[r2SCAN, harmonic] YGa2 (space group P6/mmm), element: Ga: lowest optical phonon at Γ (negative if imaginary) by r2SCAN = 44 cm⁻¹, highest phonon at Γ without the LO shift by r2SCAN = 275 cm⁻¹, lowest phonon among the waves that double the cell (negative if imaginary) by r2SCAN = 53 cm⁻¹, most imaginary phonon (negative, or 0 if there is none) by r2SCAN = 0 cm⁻¹, top of the phonon spectrum by r2SCAN = 282 cm⁻¹, mean phonon frequency by r2SCAN = 148 cm⁻¹
[Boltzmann equation in r2SCAN+rVV10, with S's mass set to 79] ordered Mg0.5Cd0.5S (space group Pmn21, orthorhombic), temperature: 300, mass of: S, mass: 79.0: mean lattice thermal conductivity at 300 K by the Boltzmann equation in r2SCAN, with one element's mass changed = 6.68 W/(m K), lattice thermal conductivity in its best direction at 300 K by the Boltzmann equation in r2SCAN, with one element's mass changed = 8.01 W/(m K), lattice thermal conductivity in its worst direction at 300 K by the Boltzmann equation in r2SCAN, with one element's mass changed = 5.75 W/(m K), ratio of the best direction's lattice thermal conductivity to the worst's at 300 K by the Boltzmann equation in r2SCAN, with one element's mass changed = 1.39, mean lattice thermal conductivity with one isotope of each element at 300 K by the Boltzmann equation in r2SCAN, with one element's mass changed = 6.81 W/(m K), mean width of the phonons, as a share of their frequency, at 300 K by the Boltzmann equation in r2SCAN, with one element's mass changed = 1.10 %
[Boltzmann transport at a constant relaxation time (r2SCAN's bands fitted to HSE06's, with spin-orbit coupling)] lanthanum copper oxytelluride (space group P4/nmm, tetragonal), temperature: 600, bands: hse06, doping: 19: Seebeck coefficient with 10¹⁹ holes per cm³ at 600 K from the bands alone = 342 μV/K, conductivity mass with 10¹⁹ holes per cm³ at 600 K = 0.61 mₑ, complexity factor with 10¹⁹ holes per cm³ at 600 K = 1.3, peak power factor with holes at 600 K for 10 fs = 12.5 μW/(cm K²), peak power factor with holes at 600 K for 10 fs along the best axis = 18.2 μW/(cm K²), ratio of the best axis's peak power factor with holes at 600 K to the worst axis's at that doping = 14.5
[r2SCAN+rVV10] Pr3SbO3 (space group C2/m, monoclinic) (remark: 4f moments left out): magnetic moment = 0.00 μB per atom
[Boltzmann equation in r2SCAN, with Ca's mass set to 10] Ca3Li4Si2N6 (space group C2/m, monoclinic), temperature: 300, mass of: Ca, mass: 10.0: mean lattice thermal conductivity at 300 K by the Boltzmann equation in r2SCAN, with one element's mass changed = 6.61 W/(m K), lattice thermal conductivity in its best direction at 300 K by the Boltzmann equation in r2SCAN, with one element's mass changed = 7.11 W/(m K), lattice thermal conductivity in its worst direction at 300 K by the Boltzmann equation in r2SCAN, with one element's mass changed = 6.35 W/(m K), ratio of the best direction's lattice thermal conductivity to the worst's at 300 K by the Boltzmann equation in r2SCAN, with one element's mass changed = 1.12, mean lattice thermal conductivity with one isotope of each element at 300 K by the Boltzmann equation in r2SCAN, with one element's mass changed = 6.67 W/(m K), mean width of the phonons, as a share of their frequency, at 300 K by the Boltzmann equation in r2SCAN, with one element's mass changed = 2.00 %
[HSE] sodium zinc orthosilicate (space group Pc, monoclinic): computed least direct gap = 5.30 eV
[r2SCAN+rVV10] YTlS2 (space group R-3m, rhombohedral): density = 5.76 g/cm³, cohesive energy = 4.95 eV/atom
[AMSET without the carriers' screening of phonons (r2SCAN's bands fitted to HSE06's, with spin-orbit coupling)] In6Ba4O13 (space group Iba2, orthorhombic): share of polar phonons in the pure crystal's scattering of electrons at 600 K = 99 %, ratio of the best axis's peak power factor with electrons at 600 K by AMSET to the worst axis's at that doping = 1.4, peak power factor with electrons at 600 K by AMSET along the best axis = 1.7 μW/(cm K²), conductivity with 10¹⁹ electrons per cm³ at 600 K by AMSET = 27 S/cm, mobility with 10¹⁹ electrons per cm³ at 600 K by AMSET = 17 cm²/(V s)
[r²SCAN] Co5Fe12Y2(11-23) surface (space group R-3m, rhombohedral): surface energy = 2.14 J/m²
[an optimally tuned hybrid with spin-orbit coupling] Cd2Si2As3P (space group C2, monoclinic): computed band gap = 1.73 eV
[HSE] ZrBa3F10 (space group Cmcm, orthorhombic): computed band gap = 8.28 eV
[HSE] ordered Mg0.5Hg0.5Te (space group I-42d, tetragonal), temperature: 300: lattice thermal conductivity in its best direction at 300 K by the Boltzmann equation in HSE06 = 1.21 W/(m K), mean lattice thermal conductivity with one isotope of each element at 300 K by the Boltzmann equation in HSE06 = 1.21 W/(m K), share of the heat-carrying phonons' scattering that is by four-phonon collisions at 300 K by the Boltzmann equation in HSE06 = 25.7 %, free path beyond which half of the heat is carried at 300 K by the Boltzmann equation in HSE06 = 94.2 nm, lattice thermal conductivity along a at 300 K by the Boltzmann equation in HSE06 = 1.21 W/(m K), lattice thermal conductivity along b at 300 K by the Boltzmann equation in HSE06 = 1.21 W/(m K)